Calculated properties

Calculations on Pb on Si's site in beta-Si3N4 [P63/m] (neutral, 1e20 defects/cm³) with HSE06 (partly with r²SCAN force constants) + T-matrix and Boltzmann transport (remark: the same calculation in r2SCAN missed its lab check; this method makes the pure crystal's conductivity far too high) yield an average inverse relaxation time for phonon-defect scattering at 2 THz of 33 ns⁻¹, an average inverse relaxation time for phonon-defect scattering at 3 THz of 650 ns⁻¹, an average inverse relaxation time for phonon-defect scattering at 4 THz of 240 ns⁻¹, an average inverse relaxation time for phonon-defect scattering at 6 THz of 110 ns⁻¹, an average inverse relaxation time for phonon-defect scattering at 8 THz of 160 ns⁻¹ and an average inverse relaxation time for phonon-defect scattering at 12 THz of 140 ns⁻¹.